{"compound": "Sc2SbS", "space_group": "R-3m", "system": "(10-10) surface, 9.9 Å film", "method": "DFT-PBEsol", "work function [eV]": 3.91}
{"compound": "Ag2 Al2 Co1", "space_group": "R3m", "system": "(112̄0) facet, thickness t = 4.2 Å", "method": "DFT-HSE06", "remark": "doubtful: it includes the strain energy of another functional's geometry", "surface energy [J/m2]": 1.12}